Simulation summary

orthorhombic PdPt2AgO6 [Cmmm], +0.8% equibiaxial strain in (001); r²SCAN; average DOS within approximately ±0.2 eV of the Fermi level 0.388 states/eV per atom; elastic strain energy 1.518 meV per atom; avg. in-plane stress (+ = tension) 2.765 GPa
monoclinic Zr2Nb2Ge3 [C2/m], +1.5% equibiaxial strain in (001); HSE; average DOS within approximately ±0.2 eV of the Fermi level 0.333 states/eV per atom; elastic strain energy 6.284 meV per atom; avg. in-plane stress (+ = tension) 3.590 GPa
hexagonal V2CO [P6_3/mmc], under +3.6% shear between [0001] and [1-100]; HSE; average DOS within approximately ±0.2 eV of the Fermi level 0.332 states/eV per atom; elastic strain energy 3.359 meV per atom; τ_shear 3.336 GPa
HgSc2Zr [P4/mmm], on the lattice of MgSc2Zr; r²SCAN; average DOS within approximately ±0.2 eV of the Fermi level 1.041 states/eV per atom; mean carrier speed at the Fermi energy 2.501 10⁵ m/s
nickeline (nickel arsenide), +3% biaxial strain parallel to (10-10), zero out-of-plane strain; GGA-PBEsol; average DOS within approximately ±0.2 eV of the Fermi level 0.613 states/eV per atom; mean carrier speed at the Fermi energy 5.266 10⁵ m/s; elastic strain energy 23.04 meV per atom; avg. in-plane stress (+ = tension) 8.445 GPa
Zr6In2N [P4/mmm], +1% uniaxial strain along [110]; GGA-PBEsol; average DOS within approximately ±0.2 eV of the Fermi level 1.005 states/eV per atom; elastic strain energy 0.587 meV per atom; uniaxial stress (tension positive) 1.005 GPa
hexagonal Hf3IrPdIn3 [P-6], +1% equibiaxial strain in (11-20); r²SCAN; average DOS within approximately ±0.2 eV of the Fermi level 0.357 states/eV per atom; avg. in-plane stress (+ = tension) 1.865 GPa
tetragonal MoV2N [P4/nmm]; OFR2; average DOS within approximately ±0.2 eV of the Fermi level 0.652 states/eV per atom
monoclinic Pb2HgSnTeSe3 [Pm], at p = 6 GPa; r²SCAN; average DOS within approximately ±0.2 eV of the Fermi level 0.163 states/eV per atom
tetragonal AgNi2VS4 [P-42m]; GGA-PBEsol (remark: doubtful: the average over energy may be far from the value at the Fermi level itself, and can even change the other way); average DOS within approximately ±0.2 eV of the Fermi level 0.806 states/eV per atom
monoclinic Ti2Al2C3 [C2/m], under +2.25% shear between [001] and [010]; r²SCAN; average DOS within approximately ±0.2 eV of the Fermi level 0.342 states/eV per atom; elastic strain energy 2.008 meV per atom; τ_shear 2.534 GPa
HfZrTiTe6 [Cm], +2% uniaxial strain along [010]; HSE06+D3(BJ); average DOS within approximately ±0.2 eV of the Fermi level 0.155 states/eV per atom
orthorhombic VPt3 [Pmmn]; HSE; average DOS within approximately ±0.2 eV of the Fermi level 0.433 states/eV per atom
monoclinic PtNb2S6 [C2/m], at p = 1.5 GPa; rev-vdW-DF2; average DOS within approximately ±0.2 eV of the Fermi level 0.159 states/eV per atom
tetragonal Y5NiSe4 [I4/m], +2.4% equibiaxial strain in (001); SOGGA; average DOS within approximately ±0.2 eV of the Fermi level 0.761 states/eV per atom
B27 titanium monosilicide, under +1.2% shear between [001] and [100]; N12; average DOS within approximately ±0.2 eV of the Fermi level 0.326 states/eV per atom; elastic strain energy 0.681 meV per atom; τ_shear 1.298 GPa
Zr4AuCu [I422]; DFT-LDA; average DOS within approximately ±0.2 eV of the Fermi level 1.373 states/eV per atom
tetragonal ordered RhIn0.2Al0.8 [P4/mmm]; r²SCAN+SOC; average DOS within approximately ±0.2 eV of the Fermi level 0.263 states/eV per atom
trigonal Mo2Ru7Co [P3m1]; HSE; average DOS within approximately ±0.2 eV of the Fermi level 0.676 states/eV per atom; spin polarization P close to the Fermi level -0.38 %; maximum atom-resolved spin moment 2.141 Bohr magnetons
AuSb [P21/m]; LDA (VWN); average DOS within approximately ±0.2 eV of the Fermi level 0.419 states/eV per atom; mean carrier speed at the Fermi energy 10.51 10⁵ m/s
D0a NbNi3, -3% [100] uniaxial strain; SG4; average DOS within approximately ±0.2 eV of the Fermi level 0.643 states/eV per atom; elastic strain energy 11.29 meV per atom; uniaxial stress (tension positive) -9.670 GPa
Nb2TaVGe2 [Immm]; GGA-PBEsol; average DOS within approximately ±0.2 eV of the Fermi level 0.634 states/eV per atom
rhombohedral AuAgPd2In [R3m]; r²SCAN; average DOS within approximately ±0.2 eV of the Fermi level 0.391 states/eV per atom
hexagonal Ru9Pt [P-6m2]; DFT-LDA; average DOS within approximately ±0.2 eV of the Fermi level 0.876 states/eV per atom